{"formula": "Hg5Ga2Se8(103) surface", "sg": "P-4", "xc": "r²SCAN", "surface energy γ [J m⁻²]": 0.30}